Calculated properties

formula & space group & system & functional & remark & result \\
\hline
LiZn$_{2}$ScO$_{4}$ & I$\bar{4}$2m & - & PBEsol & - & frequency of the lowest Γ-point optical mode (negative values denote imaginary frequencies) 146.6 1/cm; relative permittivity ε$_{r}$ (electronic contribution, averaged over directions) 3.978; isotropically averaged refractive index n(λ → ∞) 1.994; signed birefringence (n$_{ε}$ − n$_{ω}$) 0.033 \\
CH6BF4N3 & R3m & at 3 GPa & HSE06+D3 & - & frequency of the lowest Γ-point optical mode (negative values denote imaginary frequencies) 54.59 1/cm \\
Chevrel-phase NpMo$_{6}$Se$_{8}$ & R$\bar{3}$ & +1.5% biaxial strain in the (0001) plane, other dimensions held & MACE-MPA-0 (machine-learned potential) & - & strain energy 3.506 meV per atom; ⟨σ$_{∥}$⟩ (tension positive) 1.715 GPa \\
TlCoCl$_{3}$ & P6$_{3}$/mmc & spins up-up-down-down & AM05 & - & total magnetic moment per atom 0.0 μB per atom \\
Pb6STe5 & C2/m & - & r2SCAN & - & lattice parameter a 23.65 Å; b-axis lattice constant 4.558 Å; cell parameter along the c axis 7.889 Å; volumetric mass density 7.926 g/cm^3; average nearest-neighbour interatomic distance 3.169 Å; β (conventional cell) 109.5 ° \\
SrMg$_{2}$Au$_{2}$Sn$_{2}$ & R$\bar{3}$m & - & r2SCAN & - & enthalpy of formation -0.6 eV atom⁻¹ \\
Nb$_{7}$Mo & I4/mmm & - & HSE06 & without LO-TO splitting & top zone-centre optical mode 230 1/cm \\
Co2Cu5Al & R-3m & - & PBEsol & - & frequency of the lowest Γ-point optical mode (negative values denote imaginary frequencies) 49.34 1/cm \\
YFeGa & P4/nmm & +2% biaxial strain in the (110) plane & rMS-RPBEl & - & average volume per atom 20 A^3/atom \\
CS$_{2}$ & Cmce & - & BEEF-vdW & - & calculated band gap 3.3 eV \\
Fe$_{2}$Pt & C2/m & - & PBEsol & - & shortest bond length from Fe to its first coordination sphere 2.434 Å; maximum distance from Fe to its first-shell neighbors 3.060 Å \\
YMnCuSb2 & I-4m2 & - & WC & not the ground state & average volume per atom 21 A^3/atom \\